{"formula": "SiCl₂ adsorbed on a silicon-terminated Mo₃Si(110) slab precovered with 11.8 oxygen atoms per nm²", "case": "1.35 nm² surface supercell", "xc": "RPBE//rev-vdW-DF2", "remark": "the same calculation in rev-vdW-DF2 missed its lab check on clean surfaces; the surface itself rearranges; the layer rearranges into a higher form than its reference, and a lower one may exist; the layer has a lower arrangement that the search missed", "adsorption energy (negative values indicate binding) [eV]": -1.03, "ΔΔE_ads vs. clean surface (positive = weaker binding) [eV]": 0.63}
{"formula": "HI adsorbed on Mo(321) precovered with 6.3 I per nm²", "case": "1.11 nm² cell", "xc": "rev-vdW-DF2", "remark": "this method missed its lab check on clean surfaces; an adsorbed state may be short-lived", "adsorption energy (negative values indicate binding) [eV]": -0.50, "ΔΔE_ads vs. clean surface (positive = weaker binding) [eV]": 0.47}
{"formula": "SiH3F adsorbed on Ni/Si-terminated NiSi(010) (axes b < a < c)", "xc": "RPBE//rev-vdW-DF2", "remark": "the same calculation in rev-vdW-DF2 missed its lab check", "adsorption energy (negative values indicate binding) [eV]": -0.30, "formation energy referenced to gas-phase HF, SiH₄ and H₂ [eV]": -1.28}
{"formula": "CH₃ adsorbate on the NiAl(110) slab with mixed Al–Ni termination and a pre-existing adlayer of 3.2 Al(CH₃) units per nm²", "case": "0.94 nm² surface supercell", "xc": "RPBE//rev-vdW-DF2", "remark": "the same calculation in rev-vdW-DF2 missed its lab check on clean surfaces", "adsorption energy (negative values indicate binding) [eV]": -1.14, "ΔΔE_ads vs. clean surface (positive = weaker binding) [eV]": -0.02}
{"formula": "Hf(NMe2)4 adsorbed on β-Si3N4(10-10) with 4.5 NH2 and 4.5 NH per nm²", "case": "non-dissociative adsorption, θ = 0.76 nm⁻²", "xc": "HSE06-D3//r²SCAN+rVV10", "remark": "not checked against measurements", "E_ads (negative for stable adsorption) [eV]": -1.26}
{"formula": "CO adsorbed on AlN(0001) with OH on 3/4 of the top Al atoms and H₂O on the remaining 1/4", "case": "non-dissociative adsorption, θ = 1.00 nm⁻²", "xc": "r²SCAN+rVV10", "remark": "not checked against measurements; the slab has an unscreened polarization field; the surface is metastable, as it has a lower form", "E_ads (negative for stable adsorption) [eV]": -0.17}
{"formula": "octafluorocyclobutane adsorbed on chlorinated monoclinic HfO2(-111), with 2.3 terminal Cl and 6.9 bridging Cl per nm²", "case": "coverage 0.76 per nm², intact", "xc": "RPBE-D3//r²SCAN+rVV10", "remark": "not checked against measurements", "E_ads (negative for stable adsorption) [eV]": -0.22}
{"formula": "Al(CH₃)₂Cl(ads) on Al₃Ta(110) (Al-term., 8.6 CH₃/nm² preadsorbed)", "case": "1.4 nm² surface supercell", "xc": "optB88-vdW//rev-vdW-DF2", "remark": "the same calculation in rev-vdW-DF2 missed its lab check on clean surfaces; the layer has a lower arrangement that the search missed", "adsorption energy (negative values indicate binding) [eV]": -0.69}
{"formula": "trimethylsilane on bare nickel (111)", "case": "non-dissociative adsorption, θ = 1.20 nm⁻²", "xc": "r²SCAN+rVV10", "remark": "this method missed its lab check; at best metastable, as a reacted form is lower in r2SCAN+rVV10", "E_ads (negative for stable adsorption) [eV]": -0.49}
{"formula": "Hf(NEtMe)4 adsorbed on bare hexagonal La2O3(0001)", "case": "non-dissociative adsorption, θ = 0.83 nm⁻²", "xc": "RPBE-D3//r²SCAN+rVV10", "remark": "not checked against measurements", "E_ads (negative for stable adsorption) [eV]": -2.11}
{"formula": "Al(C2H5)3 adsorbed on Al-terminated γ-TiAl(110) precovered with 17.5 Al per nm²", "case": "1.37 nm² surface supercell", "xc": "optB88-vdW//rev-vdW-DF2", "remark": "the same calculation in rev-vdW-DF2 missed its lab check on clean surfaces", "adsorption energy (negative values indicate binding) [eV]": -1.17}
{"formula": "atomic I adsorbed on Ru(0001) precovered with 11.8 F per nm²", "case": "1.02 nm² cell", "xc": "RPBE//rev-vdW-DF2", "remark": "the same calculation in rev-vdW-DF2 missed its lab check on clean surfaces", "adsorption energy (negative values indicate binding) [eV]": -1.49, "ΔΔE_ads vs. clean surface (positive = weaker binding) [eV]": 1.48}
{"formula": "CO₂ adsorbed on GaN(0001) with OH on 3/4 of the top Ga atoms and H₂O on the remaining 1/4", "case": "non-dissociative adsorption, θ = 0.95 nm⁻²", "xc": "r²SCAN+rVV10", "remark": "not checked against measurements; the slab has an unscreened polarization field; the surface is metastable, as it has a lower form; at best metastable, as a reacted form is lower in r2SCAN+rVV10", "E_ads (negative for stable adsorption) [eV]": -0.31}
{"formula": "CH₄ adsorbate on the CoAl(110) slab with mixed Al–Co termination and a pre-existing adlayer of 7.7 CH₃ units per nm²", "case": "0.91 nm² surface supercell", "xc": "optB88-vdW//rev-vdW-DF2", "remark": "the same calculation in rev-vdW-DF2 missed its lab check on clean surfaces", "adsorption energy (negative values indicate binding) [eV]": -0.19, "ΔΔE_ads vs. clean surface (positive = weaker binding) [eV]": -0.04}
{"formula": "Al(N(CH₃)₂)(C₂H₅)₂* on D0₂₃-ZrAl₃(110) (Al-terminated)", "xc": "optB88-vdW//rev-vdW-DF2", "remark": "the same calculation in rev-vdW-DF2 missed its lab check; some starts fell apart, so it may be short-lived", "adsorption energy (negative values indicate binding) [eV]": -2.13, "formation energy referenced to solid Al and gas-phase CH₄, NH₃ and H₂ [eV]": 2.09}
{"formula": "Mo(PF₃)₆/N(CH₃)₂-covered tetragonal MoSi₂(112) (Si-terminated, 1.2 N(CH₃)₂/nm²)", "case": "1.65 nm² surface supercell", "xc": "RPBE//rev-vdW-DF2", "remark": "the same calculation in rev-vdW-DF2 missed its lab check on clean surfaces", "adsorption energy (negative values indicate binding) [eV]": 0.41, "ΔΔE_ads vs. clean surface (positive = weaker binding) [eV]": 0.07}